Compound; Functional; Free energy of grain boundary segregation [eV]; E_seg,min [eV]; Solute misfit volume [Å3]
Hf dissolved in Ti at 700 K; DFT (r2SCAN); -0.147; -0.167; 5.187